[r²SCAN] Ir₂NiRu₃ (112̄0) (P3m1), film 6.7 angstroms in thickness: density of states N(E) averaged over approximately EF ± 0.2 eV = 1.421 states/eV per atom
[optB88-vdW] LaMgSn (100) (P4/nmm), film 18.4 angstroms in thickness: density of states N(E) averaged over approximately EF ± 0.2 eV = 1.001 states/eV per atom